r²SCAN predicts that TlSmW2O8 (space group C2/m) has a high-frequency dielectric constant ε_∞ (r2SCAN) of 4.57.
r²SCAN gives Th2S3-type Ti2O3 (space group Pnma) a high-frequency dielectric constant ε_∞ (r2SCAN) of 16.71. In the lab, Ti2O3 (R-3c) shows an electronic permittivity of 27.7 (along c, IR reflectance oscillator fit).
r²SCAN gives tetragonal Hf₃Ba₄O₁₀ (space group I4/mmm) a high-frequency dielectric constant ε_∞ (r2SCAN) of 4.21.
r²SCAN predicts that rhombohedral In₂Zn₂O₅ (space group R3m) has a high-frequency dielectric constant ε_∞ (r2SCAN) of 4.44.
r²SCAN gives triclinic Mo₅Cu₄O₁₇ (space group P1̄) a high-frequency dielectric constant ε_∞ (r2SCAN) of 8.89.
r²SCAN predicts that Zn2SnS4 (space group I-4) has a high-frequency dielectric constant ε_∞ (r2SCAN) of 5.71.
r²SCAN predicts that monoclinic Ga₅As₃Te₃ (space group Cm) has a high-frequency dielectric constant ε_∞ (r2SCAN) of 11.32.
r²SCAN predicts that monoclinic GaZnAgTe₃ (space group Cm) has a high-frequency dielectric constant ε_∞ (r2SCAN) of 9.54.
r²SCAN gives hexagonal AlMgLa₃S₇ (space group P6₃) a high-frequency dielectric constant ε_∞ (r2SCAN) of 6.01.
r²SCAN gives RbNaTe5 (space group Cm) a high-frequency dielectric constant ε_∞ (r2SCAN) of 10.03.
r²SCAN gives monoclinic ZrCu₂SeS₂ (space group C2/m) a high-frequency dielectric constant ε_∞ (r2SCAN) of 9.43.
r²SCAN predicts that triclinic CaSb₄O₈ (space group P1̄) has a high-frequency dielectric constant ε_∞ (r2SCAN) of 5.22.
r²SCAN predicts that trigonal ordered Cd₀.₂Zn₀.₈S (space group P3m1) has a high-frequency dielectric constant ε_∞ (r2SCAN) of 5.43. Experimentally, Cd0.2Zn0.8S (alloy) has an electronic permittivity of 5.1 (infrared reflection).
r²SCAN gives Ba2Ti3O8 (space group C2/m) a high-frequency dielectric constant ε_∞ (r2SCAN) of 4.48.
r²SCAN gives orthorhombic Bi₃ScBa₃ (space group Cmce) a high-frequency dielectric constant ε_∞ (r2SCAN) of 9.19.
r²SCAN predicts that trigonal GaSiO₃ (space group P3̄1m) has a high-frequency dielectric constant ε_∞ (r2SCAN) of 3.30.
r²SCAN predicts that rhombohedral GaTlF₆ (space group R3̄) has a high-frequency dielectric constant ε_∞ (r2SCAN) of 2.60.
r²SCAN gives tetragonal Ga₂SiS (space group I4̄2d) a high-frequency dielectric constant ε_∞ (r2SCAN) of 10.19.
r²SCAN predicts that trigonal Cd₂SrAs₂ (space group P3̄m1) has a high-frequency dielectric constant ε_∞ (r2SCAN) of 11.26.
r²SCAN predicts that monoclinic SnTeS (space group P2₁/c) has a high-frequency dielectric constant ε_∞ (r2SCAN) of 7.59.
r²SCAN predicts that monoclinic Li₄C₃ (space group C2/m) has a high-frequency dielectric constant ε_∞ (r2SCAN) of 5.08.
r²SCAN predicts that CuGa2AsTe2 (space group I-4m2) has a high-frequency dielectric constant ε_∞ (r2SCAN) of 12.69.
r²SCAN predicts that perovskite praseodymium gallate has a high-frequency dielectric constant ε_∞ (r2SCAN) of 4.52.
r²SCAN predicts that monoclinic Mg₂Na₂O₃ (space group P2₁/c) has a high-frequency dielectric constant ε_∞ (r2SCAN) of 2.74.
r²SCAN predicts that rhombohedral Sn₃SrSe₄ (space group R3̄m) has a high-frequency dielectric constant ε_∞ (r2SCAN) of 14.98.
r²SCAN gives Sr2PbO4 (space group Pbam) a high-frequency dielectric constant ε_∞ (r2SCAN) of 4.25.
r²SCAN predicts that monoclinic Al₂Zn₅S₈ (space group C2) has a high-frequency dielectric constant ε_∞ (r2SCAN) of 5.12.
r²SCAN predicts that cubic ordered Mg₀.₇₅Zn₀.₂₅Se (space group P4̄3m) has a high-frequency dielectric constant ε_∞ (r2SCAN) of 4.70.
r²SCAN predicts that triclinic SiAs₄Se₈ (space group P1̄) has a high-frequency dielectric constant ε_∞ (r2SCAN) of 6.99.
r²SCAN gives Li2Ti3O7 (space group P21/m) a high-frequency dielectric constant ε_∞ (r2SCAN) of 4.56.
r²SCAN gives triclinic Al₁₅Mg₂₄SbN₃₂ (space group P1) a high-frequency dielectric constant ε_∞ (r2SCAN) of 4.72.
r²SCAN gives BaGe3O4 (space group P-62c) a high-frequency dielectric constant ε_∞ (r2SCAN) of 4.76.